First-principles data

a (001)-cut slab of θ-Al2O3 (C2/m) with 6 cationic layers and vacuum on both sides (indexed on a 11.8 × 2.9 × 5.6 Å cell, 2×1 cell, with 3 H2O taken up on each face per 34 Å² cell) was studied in one-shot HSE06 on r2SCAN+rVV10 orbitals and geometries (remark: not checked against measurements; some molecules are loosely bound and turn easily; sensitive to the arrangement of H; the k-mesh can miss a band edge), where its ionization energy of the surface with the higher vacuum level equals 8.28 eV, its E_vac − E_VBM at the surface with the lower E_vac equals 7.80 eV, its electron affinity referenced to the higher of the slab's two vacuum levels equals 1.68 eV, its electron affinity (E_vac − E_C), lower-E_vac surface equals 1.20 eV and its calculated band gap (counting any surface states) equals 6.60 eV. Within a collision-limit estimate on ωB97M-V//PBE0-D3(BJ), the gas-phase reaction [Al(NHMe)3]2 → 2 Al(NHMe)3 (remark: not checked against measurements) is found to have an upper-bound log10 k(p→∞) at 200 °C, with k in s⁻¹ of -4.2, an upper-bound log10 k(p→∞) at 300 °C, with k in s⁻¹ of 0.0 and an upper-bound log10 k(p→∞) at 400 °C, with k in s⁻¹ of 3.0. The reaction Hf-O + H2O → Hf-OH + H-O of one molecule with one Hf-O bond in amorphous HfAl2O5 (at one 2.08 Å bond picked as typical, with the attacked Hf bonded to 7 O, and the leaving O to 1 Al and 3 Hf at angles of 100°, 100° and 115° to the bond) was studied in r2SCAN+rVV10 (remark: this method missed its lab check on reaction energies; a learned potential made the glass; other bonds change too; the search is unsure in glasses with a metal; the molecule falls apart with no barrier; the attacked bond doesn't fully break), where its ΔE_r with respect to the isolated gas molecule and the empty glass host (exothermic if < 0) equals -0.13 eV. Within DFT-PBEsol, H atoms dispersed at random in the lattice interstices of hexagonal Ru in No. 194 (12.0 per 100 lattice sites) is found to have a typical H–H nearest-neighbor distance of 2.71 Å, a typical distance d(H–Ru) to the closest Ru atom of 1.91 Å and a typical Ru–Ru nearest-neighbor distance of 2.61 Å. Within DFT-r2SCAN, P substituting for Ir at the metastable form of the coincidence interface of IrAl(110) with O-terminated α-quartz SiO2(0001) (one solute atom per 1.27 nm², matched at 10:6 surface cells, rotated by 0°, SiO2 strained by 1.4% and -0.6%) (remark: this method missed its lab check; an idealized interface, with no sites tried inside the SiO2; the partner has distorted; the clean interface may be only metastable; the host has moments that may be an artifact; the conductor would break within itself first; the fracture surfaces are metastable; the bare oxygen-rich face may have a lower form) is found to have a Rice-Wang change in work of separation per solute atom, solute on the IrAl fracture surface (negative if embrittling) of 0.33 eV and a solute-induced change in the work of separation per unit area, with the solute left on the IrAl fracture surface of 0.04 J/m2. Within detailed balance with unit sticking on rev-vdW-DF2, CH3CHCH2 adsorbed on Rh(211) (remark: this method missed its lab check on binding energies) is found to have a log10 of the rate constant for desorption in s⁻¹ at 200 °C of -0.3, a log10 of the rate constant for desorption in s⁻¹ at 300 °C of 2.7 and a log10 of the rate constant for desorption in s⁻¹ at 400 °C of 4.8. Within r2SCAN + Landauer transport, the Σ13 (510)[001] symmetric tilt grain boundary in θ-CuAl2 (remark: this method missed its lab check on pure metals' clean boundaries; may include another fault beside the boundary; a lower structure may exist) is found to have a resistance-area product of 0.737 fΩ m², an average reflection probability R of 40.8 % and a ballistic Landauer conductance per unit area of 0.5534 ×10¹⁵ S/m². Within r2SCAN+rVV10, Sr-Zr co-doped wurtzite GaN with 8.33% Sr and 8.33% Zr on the cation sites (stress-free, one quasi-random Ga40Sr4Zr4N48 cell, uniform polarization reversal through the layered hexagonal structure) is found to have a mean anion displacement between the two polarization states, relative to the cations of 1.254 Å and an effective charge per anion over the polarization reversal path of -3.00 e. a proton bound to O at the 180° domain wall on (100) in tetragonal PbTiO3 (with a and b clamped to SrTiO3, charge +1, defect at (0.5, 0.5, 0) of the non-polar parent's cell, one defect per 65 Å² of wall, wall moving held flat) was studied in r2SCAN on r2SCAN+rVV10 geometries (remark: not checked against measurements), where its ΔE‡ for motion of the undefected domain wall, same area of wall equals 0.331 eV. Within DFT-HSE06, a Gd substitutional on In (Gd_In) in cubic InP in No. 216 is found to have a d_NN(Gd–P) at q = 0 of 2.67 Å and an off-centre displacement of the Gd atom at charge 0 of 0.14 Å. Within DFT-HSE06, a W vacancy in a stack of amorphous Al2O3 between W(110) electrodes with 6.2 more O per nm² (in the electrode's outer plane at interface 1, at a site bonded to 2 O + 6 W, 8.8×10¹³ per cm²) (remark: one site in one model; includes a wider rearrangement of the stack; a hybrid's energy for a metal is a doubtful reference; not checked against measurements) is found to have a formation energy at the electrode's Fermi level (against bcc W) of 1.24 eV. V_OH defect (one H inside an O vacancy) in a-In-Ga-Zn-O with In:Ga:Zn = 2:3:1 (charge -1, with H bonded to Ga at 1.54 Å, and 2.56 Å from the nearest O) was studied in DFT-r2SCAN (remark: a learned potential made the glass; this method's wavenumbers just missed their lab check), where its highest H vibrational frequency in the harmonic approximation equals 2027 cm^-1 and its Bader net charge on hydrogen equals -0.42 e. Within RPBE, the B20 CoSi(001) / 7 atomic planes of Ti-terminated rock-salt TiN(111) / B20 CoSi(001) junction (listed from the bottom up, matched at 5:12:5 surface cells, strained by up to 2.4%, each crystal's close-packed rows turned from the last one's by 7° then 7°) (remark: the same calculation in r2SCAN missed its lab check; an idealized interface) is found to have an interfacial work of adhesion, TiN to upper CoSi of 3.43 J/m2. Within PBEsol on r2SCAN+rVV10 geometries, Al in place of Zn at the 180° domain wall on (10-10) in wurtzite ZnO (the zigzag inversion boundary IDB*, charge +1, one defect per 201 Å² of wall) (remark: not checked against measurements; uncorrected for its images' field, which can attract the wall) is found to have an E_b to the domain wall (positive if attractive) of 0.113 eV and an abs(ΔE) between the two domains of 0.003 eV. Within ωB97M-V/C-PCM//B3LYP-D4, the aqueous etch step in which H3PO4 plus H3O⁺ breaks the Si-O bond of Si(OH)3-OH (3 further explicit waters, etchant at 1 mol/L, its parts already together, associative path) (remark: this method missed its lab check; in ωB97M-V/SMD it lies below a neighboring minimum, so is no barrier from that side) is found to have a Gibbs energy of activation Δ‡G for TS1 measured from the isolated reactants (formation of the Si-O bond, 25 °C) of 31.1 kJ mol⁻¹. Within r2SCAN+rVV10, SiMe3(NMe2) adsorbed on a free monolayer of WS2 (coverage 0.72 per nm², intact) is found to have a deformation energy of the surface of 0.00 eV, an adsorbate distortion energy of 0.01 eV, an interaction energy of the deformed adsorbate and surface of -0.54 eV and a non-local van der Waals contribution to the adsorption energy of -0.42 eV.